r2SCAN + SOC predicts that electrons in In5GaF8 (space group I-4) has a Seebeck coefficient at 900 K and a carrier concentration of 1e+18 cm⁻³ of -688 μV/K, a Seebeck coefficient at 900 K and a carrier concentration of 1e+19 cm⁻³ of -490 μV/K, a Seebeck coefficient at 900 K and a carrier concentration of 1e+20 cm⁻³ of -293 μV/K and a Seebeck coefficient at 900 K and a carrier concentration of 1e+21 cm⁻³ of -108 μV/K.
r2SCAN + SOC predicts that electrons in LaBiS3 (space group P21/m) (remark: The undoped crystal's own electrons and holes change the coefficient by 10 μV/K or more up to 10¹⁸ per cm³ at 900 K, and the second set's often at heavier doping and lower temperature too. Those values hang on the gap, and on giving electrons and holes the same relaxation time. r2SCAN usually makes a gap too narrow. HSE06 gives these bands a gap of 1.32 eV) has a Seebeck coefficient at 900 K and a carrier concentration of 1e+18 cm⁻³ of -539 μV/K, a Seebeck coefficient at 900 K and a carrier concentration of 1e+19 cm⁻³ of -403 μV/K, a Seebeck coefficient at 900 K and a carrier concentration of 1e+20 cm⁻³ of -216 μV/K and a Seebeck coefficient at 900 K and a carrier concentration of 1e+21 cm⁻³ of -68 μV/K.
HSE06 + SOC predicts that electrons as charge carriers in wulfenite (lead(II) molybdate) (space group I41/a, no. 88) has a Seebeck coefficient at 900 K and a carrier concentration of 1e+18 cm⁻³ of -747 μV/K, a Seebeck coefficient at 900 K and a carrier concentration of 1e+19 cm⁻³ of -549 μV/K, a Seebeck coefficient at 900 K and a carrier concentration of 1e+20 cm⁻³ of -350 μV/K and a Seebeck coefficient at 900 K and a carrier concentration of 1e+21 cm⁻³ of -152 μV/K.
r2SCAN + SOC predicts that electrons in Sr6TeSe2S3 (space group C2/m) has a Seebeck coefficient at 900 K and a carrier concentration of 1e+18 cm⁻³ of -635 μV/K, a Seebeck coefficient at 900 K and a carrier concentration of 1e+19 cm⁻³ of -437 μV/K, a Seebeck coefficient at 900 K and a carrier concentration of 1e+20 cm⁻³ of -243 μV/K and a Seebeck coefficient at 900 K and a carrier concentration of 1e+21 cm⁻³ of -82 μV/K.